Calculated properties

| Formula | Case | Theory | Largest C-Ru-F angle [degrees] | F-Ru-F angle [degrees] |
|---|---|---|---|---|
| gaseous RuF2(CO)4 | name: tetracarbonyldifluororuthenium | ωB97X-D3(BJ) | 176 | 88 |